Compound & Symmetry & Case & Functional & Atomic volume [Å^3/atom] \\
\hline
AlAuLa & P6$_{3}$/mmc & - & PBE & 24.5 \\
O$_{6}$Sr$_{2}$TiZr & Pmm2 & at 6 GPa & PET-OMat-S (machine-learned potential) & 13.1 \\